Computed values

Q: What does r2SCAN meta-GGA give for an O atom (bonded to 3 Ga; 3.61 Å from the defect) at interstitial H (charge +1; as a hydroxyl; nearest metals Ga at 2.4 Å, Ga at 2.6 Å, Ga at 2.9 Å, Ga at 2.9 Å and In at 3.1 Å) in amorphous In-Ga oxide (In:Ga = 1:5) (remark: not checked against measurements; a learned potential made the glass; includes a lasting rearrangement of the glass; without the cell's charged background, about 0.2 eV higher per unit of positive charge; with the core hole its sign may differ)?
A: The O 1s binding energy shift in the initial-state approximation, relative to the O mean in the pristine film is -0.35 eV and the O 1s binding energy shift in the initial-state approximation, relative to the same atom without the defect is 0.31 eV.

Task: estimate the r2SCAN meta-GGA result for an O atom (bonded to 2 Ga and 1 Zn; 4.00 Å from the defect) at an O vacancy (charge +2; the missing O was bonded to 2 In, 1 Ga and 1 Zn; nearest metals Zn at 2.2 Å, Ga at 2.3 Å, In at 2.5 Å, In at 2.5 Å and Ga at 3.2 Å) in amorphous phase of In-Ga-Zn-O with 4:1:1 cation stoichiometry (remark: not checked against measurements; a learned potential made the glass; includes a lasting rearrangement of the glass; without the cell's charged background, about 0.2 eV higher per unit of positive charge; with the core hole its sign may differ).
Answer: O 1s binding energy shift in the initial-state approximation, relative to the O mean in the pristine film 0.29 eV and O 1s binding energy shift in the initial-state approximation, relative to the same atom without the defect -0.05 eV

Q: What does r2SCAN meta-GGA give for an O atom (neighbours In at 2.07 Å (which has 6 O), In at 2.14 Å (6 O), In at 2.15 Å (5 O), In at 2.61 Å (7 O); 2.58 Å from the defect) at interstitial H (charge -1; as H on metal; nearest metals In at 1.9 Å, In at 1.9 Å, In at 2.4 Å, In at 3.1 Å and In at 3.2 Å) in a-In-Ga-O (cation ratio In:Ga = 3:1) (remark: not checked against measurements; a learned potential made the glass; usually not the lowest form at this charge; without the cell's charged background, about 0.2 eV higher per unit of positive charge; with the core hole its sign may differ)?
A: The O 1s binding energy shift in the initial-state approximation, relative to the O mean in the pristine film is -0.50 eV and the O 1s binding energy shift in the initial-state approximation, relative to the same atom without the defect is -0.60 eV.

Task: estimate the r2SCAN meta-GGA result for an O atom (bonded to 2 In and 2 Zn; 3.63 Å from the defect) at an O vacancy holding one H (charge -1; as H on metal; the missing O was bonded to 2 In and 1 Ga; nearest metals Ga at 1.6 Å, In at 1.7 Å, In at 2.4 Å, Zn at 3.3 Å and Zn at 3.7 Å) in amorphous In-Ga-Zn oxide (In:Ga:Zn = 5:1:6) (remark: not checked against measurements; a learned potential made the glass; it may ionize in a larger cell; metals trap two of the electrons, and in HSE06 such forms are almost never as stable as charge +1; without the cell's charged background, about 0.2 eV higher per unit of positive charge; with the core hole its sign may differ).
Answer: O 1s binding energy shift in the initial-state approximation, relative to the O mean in the pristine film 0.31 eV and O 1s binding energy shift in the initial-state approximation, relative to the same atom without the defect -0.04 eV

Q: What does r2SCAN meta-GGA give for an O atom (bonded to 2 In and 2 Zn; 3.86 Å from the defect) at an O vacancy (charge +2; the missing O was bonded to 1 In and 3 Zn; nearest metals Zn at 2.1 Å, Zn at 2.1 Å, In at 2.5 Å, Zn at 2.8 Å and In at 3.3 Å) in amorphous In-Zn oxide (In:Zn = 1:3) (remark: not checked against measurements; a learned potential made the glass; without the cell's charged background, about 0.2 eV higher per unit of positive charge; with the core hole its sign may differ)?
A: The O 1s binding energy shift in the initial-state approximation, relative to the O mean in the pristine film is 0.05 eV and the O 1s binding energy shift in the initial-state approximation, relative to the same atom without the defect is -0.05 eV.

Q: What does r2SCAN meta-GGA give for an O atom (bonded to 2 Ga; 3.35 Å from the defect) at an O vacancy with one H 4.3 Å away (charge +1; as H on metal; the missing O was bonded to 3 Ga and 1 Zn; the metals nearest to the vacant site are Ga at 2.1 Å, Zn at 2.2 Å, Ga at 2.4 Å, Ga at 2.5 Å and Ga at 3.1 Å) in low-density amorphous InGaZnO4 (5.53 g/cm³) (remark: not checked against measurements; a learned potential made the glass; the structure isn't a minimum in HSE06; without the cell's charged background, about 0.2 eV higher per unit of positive charge; with the core hole its sign may differ)?
A: The O 1s binding energy shift in the initial-state approximation, relative to the O mean in the pristine film is -0.58 eV and the O 1s binding energy shift in the initial-state approximation, relative to the same atom without the defect is 0.15 eV.

Task: estimate the r2SCAN meta-GGA result for an O atom (bonded to 1 Ga and 2 Zn; 3.35 Å from the defect) at interstitial H (charge +1; as a hydroxyl; nearest metals Ga at 2.3 Å, Ga at 2.5 Å, Zn at 2.6 Å, Ga at 2.6 Å and Zn at 3.1 Å) in a-Ga-Zn-O (cation ratio Ga:Zn = 5:1) (remark: not checked against measurements; a learned potential made the glass; without the cell's charged background, about 0.2 eV higher per unit of positive charge; with the core hole its sign may differ).
Answer: O 1s binding energy shift in the initial-state approximation, relative to the O mean in the pristine film -0.08 eV and O 1s binding energy shift in the initial-state approximation, relative to the same atom without the defect 0.32 eV

Q: What does r2SCAN meta-GGA give for an O atom (neighbours Ga at 1.80 Å (which has 4 O), Ga at 1.87 Å (4 O), In at 2.13 Å (6 O); 2.96 Å from the defect) at an O vacancy holding one H (charge +1; as H on metal; the missing O was bonded to 1 Ga and 3 Zn; nearest metals Zn at 1.8 Å, Zn at 1.8 Å, Zn at 2.2 Å, Ga at 2.7 Å and Zn at 3.3 Å) in amorphous phase of In-Ga-Zn-O with 1:1:2 cation stoichiometry (remark: not checked against measurements; a learned potential made the glass; without the cell's charged background, about 0.2 eV higher per unit of positive charge; with the core hole its sign may differ)?
A: The O 1s binding energy shift in the initial-state approximation, relative to the O mean in the pristine film is 0.67 eV and the O 1s binding energy shift in the initial-state approximation, relative to the same atom without the defect is 0.42 eV.

Q: What does r2SCAN meta-GGA give for an O atom (of a hydroxyl; neighbours Zn at 1.98 Å (which has 4 O), Zn at 2.15 Å (5 O), In at 2.33 Å (6 O); H at 0.983 Å; 0.98 Å from the defect) at interstitial H (charge +1; as a hydroxyl; nearest metals Zn at 2.4 Å, Zn at 2.4 Å, Zn at 2.5 Å, In at 2.8 Å and Ga at 2.8 Å) in amorphous In-Ga-Zn oxide (In:Ga:Zn = 1:3:6) (remark: not checked against measurements; a learned potential made the glass; includes a lasting rearrangement of the glass; without the cell's charged background, about 0.2 eV higher per unit of positive charge; with the core hole its sign may differ)?
A: The O 1s binding energy shift in the initial-state approximation, relative to the O mean in the pristine film is 0.78 eV and the O 1s binding energy shift in the initial-state approximation, relative to the same atom without the defect is 1.04 eV.

Task: estimate the r2SCAN meta-GGA result for an O atom (bonded to 3 In and 1 Zn; 1.73 Å from the defect) at interstitial H (charge -1; as a hydroxyl; nearest metals In at 2.5 Å, In at 2.5 Å, Zn at 2.5 Å, In at 2.6 Å and In at 2.7 Å) in amorphous phase of In-Ga-Zn-O with 5:1:3 cation stoichiometry (remark: not checked against measurements; a learned potential made the glass; it may ionize in a larger cell; metals trap two of the electrons, and in HSE06 such forms are almost never as stable as charge +1; includes a lasting rearrangement of the glass; without the cell's charged background, about 0.2 eV higher per unit of positive charge; with the core hole its sign may differ).
Answer: O 1s binding energy shift in the initial-state approximation, relative to the O mean in the pristine film -0.34 eV and O 1s binding energy shift in the initial-state approximation, relative to the same atom without the defect -0.25 eV

Task: estimate the r2SCAN meta-GGA result for an O atom (bonded to 4 Zn; 3.54 Å from the defect) at interstitial H (charge -1; as a hydroxyl; nearest metals Zn at 2.5 Å, Zn at 2.5 Å, Zn at 2.6 Å, Zn at 2.6 Å and Zn at 2.9 Å) in a-Ga-Zn-O (cation ratio Ga:Zn = 1:5) (remark: not checked against measurements; a learned potential made the glass; it may ionize in a larger cell; metals trap two of the electrons, and in HSE06 such forms are almost never as stable as charge +1; includes a lasting rearrangement of the glass; without the cell's charged background, about 0.2 eV higher per unit of positive charge; with the core hole its sign may differ).
Answer: O 1s binding energy shift in the initial-state approximation, relative to the O mean in the pristine film -0.22 eV and O 1s binding energy shift in the initial-state approximation, relative to the same atom without the defect -0.34 eV

Task: estimate the r2SCAN meta-GGA result for an O atom (bonded to 1 Ga and 2 Zn; 3.73 Å from the defect) at an O vacancy (charge 0; the missing O was bonded to 2 Ga and 1 Zn; nearest metals Ga at 1.6 Å, Zn at 1.8 Å, Ga at 2.3 Å, Ga at 2.5 Å and Zn at 3.4 Å) in a-Ga-Zn-O (cation ratio Ga:Zn = 2:1) (remark: not checked against measurements; a learned potential made the glass; with the core hole its sign may differ).
Answer: O 1s binding energy shift in the initial-state approximation, relative to the O mean in the pristine film -0.04 eV and O 1s binding energy shift in the initial-state approximation, relative to the same atom without the defect 0.03 eV